crystal, space group, functional, result
V6Mo2Mn, "C2/m, #12", r²SCAN, mean V Bader volume 11.8 Å^3; mean Mo Bader volume 18.3 Å^3; mean Mn Bader volume 14.1 Å^3
Ti5CSb3, "P63/mcm, #193", r²SCAN, average imaginary part of the interband relative permittivity (800–2500 nm) 35